Computed values

With RPBE, we obtain for interstitial N at the Σ5 (210)[001] symmetric tilt grain boundary in fcc Cu (one N atom per 0.14 nm² of boundary, pulled along its normal at 0 K with the lateral lattice held, 30-site bicrystal 3.6 Å across at its narrowest with boundaries 12 Å apart, strain counted from the clean bicrystal's length, tension positive) (remark: not fully relaxed; a rearranged structure's, as it has already given way in part) a normal stress (at 31.5% strain) of 8.1 GPa, a normal stress (at 33% strain) of 8.4 GPa and a normal stress (at 45% strain) of 7.2 GPa.